{"formula": "HfTaSi(100) surface", "sg": "P4/nmm", "case": "7.6 Å thick film", "xc": "r²SCAN", "DOS near EF (about ±0.2 eV) [states/eV per atom]": 0.974}
{"formula": "Al3C", "sg": "R-3m", "xc": "WC", "DOS near EF (about ±0.4 eV) [states/eV per atom]": 0.244}
{"formula": "K2CaHfSe4", "sg": "P2/m", "case": "Sr_K center (site 2 of 2), on 1 of 8 sublattice sites", "xc": "GGA-PBEsol", "energy of substitution [eV]": -1.3}
{"formula": "MoSn3S4Te4", "sg": "Cm", "xc": "HSE", "remark": "doubtful: it relaxed to a cell whose proportions differ from the given one's by over 8%", "DOS near EF (about ±0.4 eV) [states/eV per atom]": 0.163}
{"formula": "wurtzite InAs", "sg": "P6_3mc", "case": "Se_In center, on 1 of 18 sublattice sites", "xc": "AM05", "remark": "doubtful: the moment doesn't fit the electron count, so bands are partly filled on this k-mesh", "cell spin magnetic moment [μ_B]": 0.749, "largest single-site spin moment (m_max) [μ_B]": 0.229}
{"formula": "low-temperature orthorhombic NaCN(001) surface", "sg": "Pmmn", "case": "4.9 Å thick film", "xc": "HISS", "calculated minimum direct energy gap [eV]": 7.529}
{"formula": "Mg3PdAl3Ge2", "sg": "P-62m", "xc": "GGA-PBEsol", "remark": "without LO-TO splitting", "highest Γ-point phonon frequency [1/cm]": 324}
{"formula": "BaSr", "case": "(10-10) film, about 11 Å thick, with Cs for the outermost Ba", "xc": "HSEsol", "calculated electronic band gap [eV]": 0.0}